First-principles data

When face-centered cubic Au(111) on a rhombohedral RbSmSe2(0001) substrate is calculated with r2SCAN+rVV10 (remark: this method failed a lab check: work of separation), the work of separation (WoS) is 0.414 J/m^2.
When a hexagonal Sc2O2S(0001)/rhombohedral NaScO2(10-14) stack, fit 2 is calculated with r2SCAN+rVV10 with HSE06 band edges, the valence band offset of Sc2O2S with respect to NaScO2 is 1.56 eV and the conduction band offset of Sc2O2S with respect to NaScO2 is -0.987 eV.
When AlGaSb2(001) covered by Rh2Si is calculated with r2SCAN with HSE06 band edges (remark: this method failed a lab check: a barrier's change between two contacts on one III–V crystal; this method failed a lab check: a barrier's change between two nitrides or other such compounds on Si or Ge), the Schottky barrier to the conduction band is 0.516 eV and the Schottky barrier to the valence band is 0.332 eV.
When Pnma BaH2(001) on Fd-3m Ge(100), fit 3 is calculated with r2SCAN+rVV10 with HSE06 band edges, the valence band offset of BaH2 with respect to Ge is -1.90 eV and the conduction band offset of BaH2 with respect to Ge is 1.31 eV.
When the hexagonal Co(10-10)/tetragonal LaOF(101) contact is calculated with r2SCAN+rVV10 with HSE06 band edges (remark: this method failed a lab check: a barrier's change between two metals on one substrate), the Schottky barrier to the conduction band is 3.11 eV and the Schottky barrier to the valence band is 3.28 eV.
We ran dielectric-dependent PBE0 on a GaN channel with an a-Al0.9Sc0.1O1.5 dielectric (remark: a learned potential made the glass) and found that its computed dielectric film band gap (Eg) is 7.00 eV.
When Au3Ti on amorphous HfO2 is calculated with DFT (r2SCAN) (remark: a learned potential made the glass; this method failed a lab check: effective work function on HfO₂), the metal gate effective work function is 3.98 eV.
When Tl(0001) on MoC(10−11) (tungsten carbide structure) is calculated with r2SCAN+rVV10, the interfacial cleavage energy is 1.73 J/m^2, the work of adhesion Wad (at most 2γ_metal) is 0.938 J/m^2, the wetting angle is 0 deg and the separation between the metal and substrate slabs is 2.56 Å.
Measurements on ThGe (Fm-3m) find a density of 9.15 g/cm³ (NaCl type, pycnometry). We ran DFT (r2SCAN) on NaCl-type ThGe and found that its crystal density is 8.95 g/cm3, its energy above the convex hull of competing phases is -157 meV/atom, its E_coh is 5.81 eV atom⁻¹ and its N(EF) is 0.23 per eV per atom.
We ran r2SCAN+rVV10 on Cmcm ScGe(111) on Cmce Bi2TeO6(010) (remark: this method failed a lab check: work of separation) and found that its work of separation (WoS) is 3.47 J/m^2.
We ran DFT (r2SCAN) on a BiZr electrode on a-Al2O3 (remark: a learned potential made the glass; this method failed a lab check: effective work function on HfO₂) and found that its metal gate effective work function is 4.04 eV.
When P-3m1 BaMg2P2(10-11) on P-3m1 BaMg2Bi2(0001), fit 2 is calculated with r2SCAN+rVV10, the work of separation (WoS) is 0.782 J/m^2, the closest atomic contact across the interface is 2.50 Å and the interface dipole (ID) is -0.883 eV.
When Ga2AsSb(110) covered by Pt is calculated with r2SCAN with HSE06 band edges (remark: this method failed a lab check: a barrier's change between two contacts on one III–V crystal; this method failed a lab check: a barrier's change between two nitrides or other such compounds on Si or Ge), the Schottky barrier to the conduction band is 0.165 eV and the Schottky barrier to the valence band is 0.247 eV.
When a cubic CdSe(110)/trigonal SiO2(01-11) stack is calculated with r2SCAN+rVV10 with HSE06 band edges, the valence band offset of CdSe with respect to SiO2 is 3.33 eV and the conduction band offset of CdSe with respect to SiO2 is -3.14 eV.
When Ga2AsSb(110) covered by Sb is calculated with DFT (r2SCAN), the specific interface energy γi is 0.576 J/m^2.
We ran r2SCAN+rVV10 on orthorhombic Pd2B(110) on a hexagonal Mg(10-10) substrate and found that its work of separation (WoS) is 2.69 J/m^2, its closest atomic contact across the interface is 2.33 Å and its work function of Pd2B minus that of Mg is 0.781 eV.
We ran r2SCAN+rVV10 on orthorhombic CaB2O4(001) on a cuprite Cu2O(110) substrate and found that its closest atomic contact across the interface is 1.88 Å.
We ran r2SCAN+rVV10 on NaCl-type TbAs(100) on an orthorhombic CuSe2(101) substrate and found that its work of separation (WoS) is 0.740 J/m^2, its closest atomic contact across the interface is 2.40 Å and its work function of TbAs minus that of CuSe2 is -1.22 eV.
We ran r2SCAN+rVV10 with HSE06 band edges on I-4 ZnGa2Te4(100) on I-42m Cu2CdSiTe4(001) and found that its valence band offset of ZnGa2Te4 with respect to Cu2CdSiTe4 is -1.23 eV and its conduction band offset of ZnGa2Te4 with respect to Cu2CdSiTe4 is -0.835 eV.
We ran r2SCAN+rVV10 with HSE06 band edges on the face-centered cubic Au(100)/tetragonal BaTiO3(100) contact (remark: this method failed a lab check: a barrier's change between two metals on one substrate) and found that its Schottky barrier to the conduction band is 0.156 eV and its Schottky barrier to the valence band is 3.13 eV.
When triclinic Ca2V2O7(101) on a polar orthorhombic ZrO2(100) substrate is calculated with r2SCAN+rVV10, the work of separation (WoS) is 1.11 J/m^2, the closest atomic contact across the interface is 1.99 Å and the interface dipole (ID) is -0.793 eV.
When InGaAs2(110) covered by TiN is calculated with r2SCAN with HSE06 band edges (remark: this method failed a lab check: a barrier's change between two contacts on one III–V crystal; this method failed a lab check: a barrier's change between two nitrides or other such compounds on Si or Ge), the Schottky barrier to the conduction band is -0.226 eV and the Schottky barrier to the valence band is 0.745 eV.
We ran r2SCAN+rVV10 on the (110) surface of tetragonal Cu2TeCl (I-42d) and found that its surface energy σ is 0.2 J/m^2.
We ran DFT (r2SCAN) on Ca2Pd3O8 (R-3m) and found that its bulk modulus K is 129 GPa.
When the tetragonal MoSi2(001)/cubic PtP2(110) contact is calculated with r2SCAN+rVV10 with HSE06 band edges (remark: this method failed a lab check: a barrier's change between two metals on one substrate), the Schottky barrier to the conduction band is 0.985 eV and the Schottky barrier to the valence band is 0.772 eV.
When hexagonal V2AlC(0001) on an orthorhombic PtO2(100) substrate is calculated with r2SCAN+rVV10 (remark: this method failed a lab check: work of separation), the work of separation (WoS) is 5.90 J/m^2.
We ran r2SCAN+rVV10 on cubic Ar(111) on a hexagonal Si3N4(0001) substrate and found that its work of separation (WoS) is 0.146 J/m^2, its closest atomic contact across the interface is 3.45 Å and its interface dipole (ID) is -0.172 eV.
We ran r2SCAN with HSE06 band edges on VN on CdTe(001) (remark: this method failed a lab check: a barrier's change between two contacts on one III–V crystal; this method failed a lab check: a barrier's change between two nitrides or other such compounds on Si or Ge) and found that its Schottky barrier to the conduction band is 0.618 eV and its Schottky barrier to the valence band is 0.625 eV.
When hexagonal LaZn5(10-10) on a full-Heusler Co2MnAl(110) substrate is calculated with r2SCAN+rVV10, the work of separation (WoS) is 3.42 J/m^2, the closest atomic contact across the interface is 2.34 Å and the work function of LaZn5 minus that of Co2MnAl is -0.518 eV.
When P63/mmc SrAgP(10-10) on P-4m2 AlInP2(112) [zincblende (110)], fit 2 is calculated with r2SCAN+rVV10 with HSE06 band edges, the valence band offset of SrAgP with respect to AlInP2 is 1.06 eV and the conduction band offset of SrAgP with respect to AlInP2 is -0.186 eV.
When a hexagonal LaSeF(10-10)/monoclinic Ga2O3(100) stack is calculated with r2SCAN+rVV10 with HSE06 band edges, the valence band offset of LaSeF with respect to Ga2O3 is 2.56 eV and the conduction band offset of LaSeF with respect to Ga2O3 is 0.840 eV.
When monoclinic HfS3(001) on a bixbyite Tm2O3(110) substrate is calculated with r2SCAN+rVV10, the work of separation (WoS) is 0.530 J/m^2, the closest atomic contact across the interface is 2.96 Å and the interface dipole (ID) is -0.0612 eV.